Simulation summary

With SevenNet-0 (machine-learned potential), we obtain for IrMn3Ti2Hf2 (Pmmm) a bulk modulus of 187 GPa.
Calculations on Mg6Si2N (Fm-3m) with BEEF-vdW yield a bulk modulus of 65 GPa.